## wurtzite GaN with Ca on 8.33% of the cation sites and Ti on 8.33% of the cation sites, (0001) film at +2% biaxial strain, one quasi-random Ga40Ca4Ti4N48 cell, single domain
DFT (r2SCAN) results
remark: the same calculation in r2SCAN+rVV10 missed its lab check
d33,f along the film normal: 5.14 pm/V

## wurtzite AlN alloyed with Sc at 8.33% of the cation sites, film orientation (0001), -3% biaxial strain, single quasi-random Al44Sc4N48 supercell, mono-domain
r2SCAN+rVV10 results
remark: not checked against measurements
d33,f along the film normal: 2.65 pm/V

## noncentrosymmetric orthorhombic Pca2₁ polymorph of HfO2, (001) film, equibiaxial strain -1%, single domain, long axis labelled 1, polarization axis labelled 3 with its sense taken from the fluorite parent
r2SCAN+rVV10 results
remark: not checked against measurements
d33,f along the film normal: -2.62 pm/V

## orthorhombic (oIII, Pca2_1) HfO2 with 1.56% of its oxygen sites left vacant without charge compensation, Hf32O63 cell, single-domain (111) film at +2% equibiaxial strain, index 1 for the long axis and 3 for the direction of polarization with respect to fluorite
r2SCAN+rVV10 results
remark: not checked against measurements
d33,f along the film normal: -0.85 pm/V

## polar orthorhombic (Pca21) ZrO2 with Ga on 6.25% of the cation sites and compensating vacancies on 1.56% of the O sites, (001) film at -2% biaxial strain, one quasi-random Zr30Ga2O63 cell, single domain, axis 1 the long one and 3 along the polarization as counted from fluorite
DFT-LDA results
remark: not checked against measurements; functionals disagree widely
d33,f along the film normal: -1.64 pm/V

## polar orthorhombic (Pca21) ZrO2 with Sr on 3.12% of the cation sites and compensating vacancies on 1.56% of the O sites, (001) film at +3% biaxial strain, one quasi-random Zr31SrO63 cell, single domain, axis 1 the long one and 3 along the polarization as counted from fluorite
DFT-LDA results
remark: not checked against measurements
d33,f along the film normal: -8.32 pm/V

## Ba-substituted polar orthorhombic ZrO2 with Ba on 6.25% of cation sites and 3.12% of the O sites vacant to compensate it, (001) thin film under +2% epitaxial strain, equal biaxial, one Zr30Ba2O62 SQS supercell, single-domain, Cartesian 1 along the longest lattice vector of the polar cell, 3 along +P with fluorite as the zero of polarization
DFT (PBEsol) results
remark: not checked against measurements
d33,f along the film normal: -11.39 pm/V

## wurtzite Al0.67Sc0.33N alloyed with B at 16.7% of the cation sites, film orientation (0001), +3% biaxial strain, single quasi-random Al24Sc16B8N48 supercell, mono-domain
DFT (r2SCAN) results
remark: the same calculation in r2SCAN+rVV10 missed its lab check
d33,f along the film normal: 19.08 pm/V

## zirconium-doped wurtzite AlN (6.25% of the cation sites) with 2.08% compensating cation vacancies, film orientation (0001), 0% biaxial strain, single quasi-random Al44Zr3N48 supercell, mono-domain
DFT (r2SCAN) results
remark: the same calculation in r2SCAN+rVV10 missed its lab check
d33,f along the film normal: 6.47 pm/V

## Zn-substituted polar orthorhombic Hf0.5Zr0.5O2 with Zn on 3.12% of cation sites and 1.56% of the O sites vacant to compensate it, (111) thin film under -2% epitaxial strain, equal biaxial, one Zr16Hf15ZnO63 SQS supercell, single-domain, Cartesian 1 along the longest lattice vector of the polar cell, 3 along +P with fluorite as the zero of polarization
r2SCAN+rVV10 results
remark: not checked against measurements
d33,f along the film normal: -3.50 pm/V

## Mg-Hf co-doped wurtzite AlN with 16.7% Mg and 16.7% Hf on the cation sites, film orientation (0001), +2% biaxial strain, single quasi-random Al32Mg8Hf8N48 supercell, mono-domain
r2SCAN+rVV10 results
remark: this method missed its lab check
d33,f along the film normal: 17.39 pm/V

## noncentrosymmetric orthorhombic Pca2₁ polymorph of Hf0.5Zr0.5O2, (001) thin film under -3% epitaxial strain, equal biaxial, one Hf16Zr16O64 SQS supercell, single-domain, Cartesian 1 along the longest lattice vector of the polar cell, 3 along +P with fluorite as the zero of polarization
DFT (r2SCAN) results
remark: not checked against measurements; functionals disagree widely
d33,f along the film normal: -0.77 pm/V

## Ca-substituted polar orthorhombic ZrO2 with Ca on 3.12% of cation sites and 1.56% of the O sites vacant to compensate it, (001) thin film under -3% epitaxial strain, equal biaxial, one Zr31CaO63 SQS supercell, single-domain, Cartesian 1 along the longest lattice vector of the polar cell, 3 along +P with fluorite as the zero of polarization
DFT (r2SCAN) results
remark: not checked against measurements; functionals disagree widely
d33,f along the film normal: -0.60 pm/V

## Pca2₁ ZrO2 with 6.25% Ti on the cation sites, (111) thin film under +2% epitaxial strain, equal biaxial, one Zr30Ti2O64 SQS supercell, single-domain, Cartesian 1 along the longest lattice vector of the polar cell, 3 along +P with fluorite as the zero of polarization
DFT (PBEsol) results
remark: not checked against measurements
d33,f along the film normal: -0.16 pm/V

## Ca-Si co-doped wurtzite AlN with 16.7% Ca and 16.7% Si on the cation sites, film orientation (0001), -1% biaxial strain, single quasi-random Al32Ca8Si8N48 supercell, mono-domain
r2SCAN+rVV10 results
remark: this method missed its lab check; functionals disagree widely
d33,f along the film normal: 2.67 pm/V

## Be-substituted polar orthorhombic HfO2 with Be on 3.12% of cation sites and 1.56% of the O sites vacant to compensate it, (001) thin film under +2% epitaxial strain, equal biaxial, one Hf31BeO63 SQS supercell, single-domain, Cartesian 1 along the longest lattice vector of the polar cell, 3 along +P with fluorite as the zero of polarization
DFT-LDA results
remark: not checked against measurements
d33,f along the film normal: -7.03 pm/V